Computed values

[GGA-PBE] YNbO4 [Cmmm]: maximum first-shell bond length around yttrium = 2.312 Å